| compound | symmetry | system | theory | remark | result |
|---|---|---|---|---|---|
| alpha-quartz silica | P3221 | selenium replacing oxygen (SeO), ground-state configuration in each charge state | r2SCAN | the supercell may bias an open shell's anisotropy; not checked against measurements | rate of change of the formation energy with equibiaxial tensile strain in (001), charge +1, Fermi level at the top of the valence band -83 meV/%; lowest slope of formation energy vs. tensile strain among defect orientations, uniaxial stress along [100], charge +1, Fermi level at the valence band maximum -72 meV/%; formation energy change per unit tensile strain under [100] uniaxial stress, highest value over orientations, q = +1, E_F at the valence band maximum -15 meV/% |
| θ-alumina | C2/m | magnesium–hydrogen complex (Mg(Al)–H(i)), ground-state configuration in each charge state | HSE06 | the supercell may bias an open shell's anisotropy; not checked against measurements | rate of change of the formation energy with equibiaxial tensile strain in (001), charge +1, Fermi level at the top of the valence band -182 meV/%; dE_f/dε (uniaxial stress ∥ [100], tensile ε > 0, q = +1, E_F = E_VBM) -65 meV/% |